First-principles data

Compound; Space group; Case; Theory; Remark; Result
KScSi2O6; C2/c, no. 15; -; r2SCAN meta-GGA; -; calculated Eg^dir 5.59 eV
Pb3Bi2Se6; R-3m, no. 166; -; vdW-DF3-opt2; -; V/N 29.0 Å^3/atom
Pd2Se3(010) surface; Pbcn, no. 60; -; r2SCAN+rVV10; -; work function Φ 5.26 eV
LiTbSb2; P4/nmm, no. 129; -; r2SCAN meta-GGA; -; V/N 24.5 Å^3/atom
Ca2In2Se5; P-3m1, no. 164; -; r2SCAN meta-GGA; -; "λ (r2SCAN, 0.05 holes/atom) 0.133; r2SCAN ωln for hole doping of 0.05 per atom 9.4 meV; Tc (anisotropic, r2SCAN, 0.05 holes/atom) 0.0 K; r2SCAN superconducting transition temperature at a doping of 0.05 holes per atom 0.0 K"
Sb4Se2S(11-23) surface; R-3m, no. 166; -; r2SCAN+D4; perhaps lowered by a distortion; γ_surf 0.49 J/m²
Pb3SnO8; Immm, no. 71; -; r2SCAN meta-GGA; -; "density ρ 8.86 g/cc; decomposition energy ΔEd (compound minus competing phases) 11 meV/atom; cohesive energy Ec 4.05 eV/atom; electronic DOS g(EF) 0.02 per eV per atom"
RuNbO4; C2/m, no. 12; -; r2SCAN meta-GGA; -; enthalpy of formation -2.06 eV/atom
BaLaMgRuO6; R3; -; HSE06 hybrid DFT; -; "calculated Eg^dir 2.54 eV; calculated Eg^SOC 2.46 eV"
Zr6P2N; P-62m; -; r2SCAN, from the optical spectrum; -; ħω_p (Drude) 2.31 eV
BeSiSbP(010) surface; Cc, no. 9; -; r2SCAN meta-GGA; -; IP 5.22 eV
Fe2O2(TeO3); P21/c; -; r2SCAN+U; -; V/N 12.6 Å^3/atom
HfCuGe2; P4/nmm, no. 129; -; r2SCAN, with independent particles; -; "imaginary part of the film's refractive index at 248 nm 2.70; film refractive index at 248 nm 2.21"
strontianite (SrCO3); Pnma; -; HSE06+D3; -; magnetization M 0.00 μB/atom
Mg2PdIn2; I4/mmm, no. 139; -; r2SCAN meta-GGA; -; enthalpy of formation -0.34 eV/atom
SrRhBi2(001) surface; Immm, no. 71; -; r2SCAN+rVV10; -; work function Φ 2.67 eV
Ti3GaO; Cmcm, no. 63; -; isotropic Eliashberg theory in r2SCAN; -; superconducting critical temperature Tc (isotropic Migdal–Eliashberg, r2SCAN, with any spin–orbit coupling correction) 2.5 K
W2AlB2; P4/mbm, no. 127; -; r2SCAN meta-GGA; -; "TDDFT absorption depth at 30.4 nm 29.4 nm; TDDFT absorption depth at 58.4 nm 7.1 nm; 30.4 nm reflectivity calculated with time-dependent DFT 0.20 %; 58.4 nm reflectivity calculated with time-dependent DFT 46.1 %"
Ga2Te2Se; Cc, no. 9; -; r2SCAN+rVV10; -; "density ρ 5.33 g/cc; decomposition energy ΔEd (compound minus competing phases) 15 meV/atom; cohesive energy Ec 3.23 eV/atom"
Sc4GeTe3; C2/m, no. 12; -; r2SCAN meta-GGA; -; "shear modulus 42 GPa; modulus of elasticity in tension 104 GPa"
Sr3ThSe7; Imm2, no. 44; -; r2SCAN+rVV10; -; enthalpy of formation -1.84 eV/atom
ordered In0.5Al0.5BO3; R-3, no. 148; -; HSEsol; -; calculated Eg 6.20 eV
Na5YO4; Immm; (015) surface; r2SCAN meta-GGA; -; γ_surf 0.59 J/m²
BaCrTeO6; C2; -; r2SCAN, for one domain at 0 K; -; abs(d33) 0.0 pC/N